Calculated properties

Formula  Space group  Case  Theory  Remark  Result
hexagonal Sn<sub>3</sub>Ti<sub>5</sub>  P6<sub>3</sub>/mcm, hexagonal  lead dopant on a tin site (Pb<sub>Sn</sub>), 1 in 12  r²SCAN+SOC  -  density of states within about 0.4 eV of the Fermi level 0.841 states/eV per atom
hexagonal PdLa<sub>2</sub>Si<sub>3</sub>  P6/mmm, hexagonal  neutral palladium vacancy (V<sub>Pd</sub>), 24-atom cell  HSE06  -  density of states within about 0.4 eV of the Fermi level 0.380 states/eV per atom
rhombohedral ordered In<sub>0.5</sub>Ga<sub>0.5</sub>P<sub>0.25</sub>Sb<sub>0.75</sub>  R-3m, rhombohedral  neutral indium interstitial (In<sub>i</sub>), 32-atom cell  PBEsol  -  density of states within about 0.4 eV of the Fermi level 0.442 states/eV per atom
tetragonal Ga<sub>6</sub>Sr  P4/mmm, tetragonal  -  HSE06  -  density of states within about 0.4 eV of the Fermi level 0.260 states/eV per atom
KMo6S8  R-3  P substituting for S (3-fold site), 1 in 16  PBEsol  -  density of states within about 0.4 eV of the Fermi level 0.591 states/eV per atom
Pd3Te  I-4  -  r²SCAN+SOC  -  density of states within about 0.4 eV of the Fermi level 0.410 states/eV per atom
triclinic AuAgTa<sub>4</sub>  P1, triclinic  -  r²SCAN+SOC  -  density of states within about 0.4 eV of the Fermi level 0.778 states/eV per atom
full-Heusler AlAu<sub>2</sub>Sc  -  -  LDA  -  density of states within about 0.4 eV of the Fermi level 0.416 states/eV per atom
hexagonal Nb<sub>3</sub>S<sub>4</sub>  P6<sub>3</sub>/m, hexagonal  palladium dopant on a niobium site (Pd<sub>Nb</sub>), 1 in 12  r2SCAN  -  density of states within about 0.4 eV of the Fermi level 0.379 states/eV per atom
tetragonal Pd<sub>5</sub>LaP  P4/mmm, tetragonal  -  vdW-DF2  -  density of states within about 0.4 eV of the Fermi level 0.409 states/eV per atom
tetragonal InPdTiMg  P4mm, tetragonal  cobalt dopant on a palladium site (Co<sub>Pd</sub>), 12.5% Co  HSE06  -  density of states within about 0.4 eV of the Fermi level 0.476 states/eV per atom
CaPd2Au4  I4/mmm  -  WC  -  density of states within about 0.4 eV of the Fermi level 0.394 states/eV per atom
TiTa6W  Pm-3  Hf substituting for Ti, 1 in 4  PBEsol  -  density of states within about 0.4 eV of the Fermi level 1.022 states/eV per atom
triclinic V<sub>3</sub>Ti<sub>2</sub>ZrC<sub>6</sub>  P-1, triclinic  -  HSE06  -  density of states within about 0.4 eV of the Fermi level 0.319 states/eV per atom
cubic CuAu<sub>3</sub>  Pm-3m, cubic  cadmium dopant on a copper site (Cd<sub>Cu</sub>), 1 in 8  PBEsol  -  density of states within about 0.4 eV of the Fermi level 0.303 states/eV per atom
cubic CoMo<sub>3</sub>  Pm-3n, cubic  -  r²SCAN-L  -  density of states within about 0.4 eV of the Fermi level 1.023 states/eV per atom; spin polarisation near the Fermi level -19.56 %; largest spin moment on one atom 1.193 μB
cubic PtRhSi  F-43m, cubic  neutral silicon vacancy (V<sub>Si</sub>), 48-atom cell  LDA  -  density of states within about 0.4 eV of the Fermi level 0.423 states/eV per atom
rock-salt CrN  Fm-3m  Ga substituting for Cr, 1 in 16  r2SCAN  not the ground state  density of states within about 0.4 eV of the Fermi level 0.387 states/eV per atom; spin polarisation near the Fermi level 84.30 %; largest spin moment on one atom 2.881 μB
cubic Cd<sub>3</sub>Zr  Pm-3m, cubic  neutral carbon at an interstitial site (C<sub>i</sub>), 32-atom cell  r2SCAN  -  density of states within about 0.4 eV of the Fermi level 0.611 states/eV per atom
orthorhombic ordered Si<sub>0.5</sub>Sn<sub>0.5</sub>  Pmna, orthorhombic  gallium dopant on a tin site (Ga<sub>Sn</sub>), 1 in 16  MS-B86bl  -  density of states within about 0.4 eV of the Fermi level 0.091 states/eV per atom
rhombohedral AlTi<sub>3</sub>C  R-3m, rhombohedral  chlorine dopant on a carbon site (Cl<sub>C</sub>), 1 in 7  HSE06  -  density of states within about 0.4 eV of the Fermi level 0.535 states/eV per atom
HfTaSe  P4/nmm  Nb substituting for Ta, 1 in 8  r²SCAN+D3(BJ)-ATM  -  density of states within about 0.4 eV of the Fermi level 0.533 states/eV per atom
monoclinic Cu<sub>2</sub>Ag<sub>3</sub>Co<sub>2</sub>  Cm, monoclinic  -  SCAN+rVV10  doubtful: the cells may be in different spin or electronic states, so their differences needn't come from the stated change  density of states within about 0.4 eV of the Fermi level 0.442 states/eV per atom; spin polarisation near the Fermi level -35.09 %; largest spin moment on one atom 1.786 μB
tetragonal Pd<sub>7</sub>W  I4/mmm, tetragonal  -  TM  -  density of states within about 0.4 eV of the Fermi level 0.839 states/eV per atom
trigonal ordered PtS<sub>0.25</sub>Se<sub>1.75</sub>  P3m1, trigonal  neutral hydrogen at an interstitial site (H<sub>i</sub>), 36-atom cell  r²SCAN+D3(BJ)-ATM  -  density of states within about 0.4 eV of the Fermi level 0.161 states/eV per atom
Ba4Mg2RhCu  P-6m2  Ag substituting for Cu, 1 in 4  r2SCAN  -  density of states within about 0.4 eV of the Fermi level 0.833 states/eV per atom
Au2Ga2Sb  P63/mmc  neutral Sb-on-Au antisite, 30-atom cell  LDA  -  density of states within about 0.4 eV of the Fermi level 0.353 states/eV per atom
Y2RuNi3Si4  P-4m2  -  r²SCAN+rVV10  -  density of states within about 0.4 eV of the Fermi level 0.364 states/eV per atom
trigonal Rh<sub>2</sub>SrO<sub>6</sub>  P-31m, trigonal  neutral oxygen interstitial (O<sub>i</sub>), 27-atom cell  r2SCAN  doubtful  density of states within about 0.4 eV of the Fermi level 0.369 states/eV per atom; spin polarisation near the Fermi level -46.14 %; net spin moment of the cell 11.99 μB
orthorhombic VMo<sub>2</sub>WTe<sub>8</sub>  Pmm2, orthorhombic  neutral vanadium-on-tellurium antisite defect (site 2 of 4), 24-atom cell  rVV10  -  density of states within about 0.4 eV of the Fermi level 0.478 states/eV per atom
Hf2Pt3Se5Te5  P1  neutral Li interstitial, 30-atom cell  rVV10  -  density of states within about 0.4 eV of the Fermi level 0.374 states/eV per atom
trigonal Fe<sub>2</sub>NbBa<sub>3</sub>O<sub>9</sub>  P-3m1, trigonal  -  PBEsol  -  density of states within about 0.4 eV of the Fermi level 0.233 states/eV per atom; spin polarisation near the Fermi level -46.71 %; shear modulus (Hill average) 90.20 GPa; Young's modulus (Hill average) 227.8 GPa; elastic constant C11 293.8 GPa; elastic constant C12 100.8 GPa